First-principles data

Crystal	Space group	Functional	Formation enthalpy [eV atom⁻¹]
orthorhombic HgSSe2Zn2	No. 44	MACE-MPA-0 (machine-learned potential)	-0.5